Li2Mn2OS2 (I4/mmm) | a study of an altermagnet's splitting in HSE06 (with r²SCAN's k-mesh correction) | HSE06 mean altermagnetic band splitting 0.558 eV
CrS$_{6}$Th$_{2}$V (P2$_{1}$/c) | a study of an altermagnet's splitting in HSE06 (with r²SCAN's k-mesh correction) (remark: from a coarse k-mesh) | HSE06 mean altermagnetic band splitting 0.039 eV
Cl$_{6}$MgSc$_{2}$ (Fdd2) | a study of an altermagnet's splitting in HSE06 (with r²SCAN's k-mesh correction) | HSE06 mean altermagnetic band splitting 0.122 eV
CuCl$_{2}$ (copper(II) chloride) (C2/c) | a study of an altermagnet's splitting in HSE06 (with r²SCAN's k-mesh correction) (remark: from a coarse k-mesh) | HSE06 mean altermagnetic band splitting 0.037 eV
CrF$_{6}$Mn (C2/c) | a test of r²SCAN+U's magnetic order (no splitting calculated) | HSE06 mean altermagnetic band splitting 0.000 eV
Cl$_{5}$Cr$_{2}$Cs$_{2}$F (Cc) | a study of an altermagnet's splitting in HSE06 (with r²SCAN+U+rVV10's k-mesh correction) | HSE06 mean altermagnetic band splitting 0.089 eV
Cs$_{2}$ReF$_{6}$ (cesium hexafluororhenate(IV)) (P-3m1) | a test of r²SCAN+rVV10's magnetic order (no splitting calculated) | HSE06 mean altermagnetic band splitting 0.000 eV
AgCs$_{2}$CuF$_{6}$ (P4$_{2}$/mnm) | a study of an altermagnet's splitting in HSE06 (with r²SCAN's k-mesh correction) (remark: from a coarse k-mesh) | HSE06 mean altermagnetic band splitting 0.061 eV
LiMnScS3 (P6322) | a study of an altermagnet's splitting in HSE06 (with r²SCAN+rVV10's k-mesh correction) | HSE06 mean altermagnetic band splitting 0.099 eV
MnCl$_{2}$ (manganese chloride) (Pbcn) | a study of an altermagnet's splitting in HSE06 (with r²SCAN+U+rVV10's k-mesh correction) | HSE06 mean altermagnetic band splitting 0.057 eV
NiO$_{4}$Te (P2$_{1}$/c) | a test of r²SCAN+U+rVV10's magnetic order (no splitting calculated) | HSE06 mean altermagnetic band splitting 0.000 eV
MnHfO2F2 (I41md) | a study of an altermagnet's splitting in HSE06 (with r²SCAN+U's k-mesh correction) (remark: from a coarse k-mesh) | HSE06 mean altermagnetic band splitting 0.054 eV
BrCl$_{3}$Mn$_{2}$ (P2$_{1}$) | a study of an altermagnet's splitting in HSE06 (with r²SCAN+U's k-mesh correction) | HSE06 mean altermagnetic band splitting 0.081 eV
AlBr$_{5}$Mn (C2/c) | a test of r²SCAN+U+rVV10's magnetic order (no splitting calculated) | HSE06 mean altermagnetic band splitting 0.000 eV
ReCl$_{4}$ (rhenium tetrachloride) (Fdd2) | a study of an altermagnet's splitting in HSE06 (with r²SCAN+rVV10's k-mesh correction) | HSE06 mean altermagnetic band splitting 0.053 eV
CoKO$_{2}$ (I-42d) | a study of an altermagnet's splitting in HSE06 (with r²SCAN+U's k-mesh correction) (remark: from a coarse k-mesh) | HSE06 mean altermagnetic band splitting 0.014 eV
K3CuMn2Te4 (Cm) | a study of an altermagnet's splitting in HSE06 (with r²SCAN's k-mesh correction) (remark: from a coarse k-mesh) | HSE06 mean altermagnetic band splitting 0.084 eV
AsClNi$_{2}$O$_{4}$ (I4$_{1}$/amd) | a study of an altermagnet's splitting in HSE06 (with r²SCAN+U's k-mesh correction) | HSE06 mean altermagnetic band splitting 0.043 eV
MgS$_{5}$V$_{4}$ (P-1) | a test of r²SCAN+rVV10's magnetic order (no splitting calculated) | HSE06 mean altermagnetic band splitting 0.000 eV
CuFe$_{2}$LiS$_{4}$ (Fmm2) | a study of an altermagnet's splitting in HSE06 (with r²SCAN's k-mesh correction) | HSE06 mean altermagnetic band splitting 0.099 eV
CdFe$_{2}$N$_{4}$Si (Pmn2$_{1}$) | a study of an altermagnet's splitting in HSE06 (with r²SCAN's k-mesh correction) (remark: from a coarse k-mesh) | HSE06 mean altermagnetic band splitting 0.033 eV
Fe2GeSe5 (C2) | HSE06 hybrid DFT (remark: from a coarse k-mesh) | HSE06 mean altermagnetic band splitting 0.078 eV
CuF2 (Pna21) | a study of an altermagnet's splitting in HSE06 (with r²SCAN's k-mesh correction) (remark: from a coarse k-mesh) | HSE06 mean altermagnetic band splitting 0.026 eV
GeMg$_{4}$Ni$_{2}$O$_{8}$ (I4/mmm) | a study of an altermagnet's splitting in HSE06 (with r²SCAN's k-mesh correction) (remark: from a coarse k-mesh) | HSE06 mean altermagnetic band splitting 0.068 eV
BeCo$_{2}$Cs$_{2}$Te$_{4}$ (P4$_{2}$/nnm) | a study of an altermagnet's splitting in HSE06 (with r²SCAN+rVV10's k-mesh correction) (remark: from a coarse k-mesh) | HSE06 mean altermagnetic band splitting 0.068 eV
KNiPO$_{4}$ (potassium nickel phosphate) (Pna2$_{1}$) | a study of an altermagnet's splitting in HSE06 (with r²SCAN+U's k-mesh correction) (remark: from a coarse k-mesh) | HSE06 mean altermagnetic band splitting 0.012 eV
F$_{6}$Ni$_{2}$Pd (P4$_{2}$/mnm) | a study of an altermagnet's splitting in HSE06 (with r²SCAN's k-mesh correction) | HSE06 mean altermagnetic band splitting 0.039 eV
O$_{4}$RuTi (Pbcn) | a study of an altermagnet's splitting in HSE06 (with r²SCAN+U's k-mesh correction) (remark: from a coarse k-mesh) | HSE06 mean altermagnetic band splitting 0.086 eV
LiNiO$_{2}$ (lithium nickel oxide) (P2$_{1}$/c) | a test of r²SCAN+U's magnetic order (no splitting calculated) | HSE06 mean altermagnetic band splitting 0.000 eV
CdI2-type vanadium(II) chloride (P-3m1) | a test of r²SCAN+U+rVV10's magnetic order (no splitting calculated) | HSE06 mean altermagnetic band splitting 0.000 eV
FeO$_{3}$Rb$_{3}$ (C2/m) | a test of r²SCAN's magnetic order (no splitting calculated) | HSE06 mean altermagnetic band splitting 0.000 eV
CaLa2FeO6 (C2/m) | a test of r²SCAN+U's magnetic order (no splitting calculated) | HSE06 mean altermagnetic band splitting 0.000 eV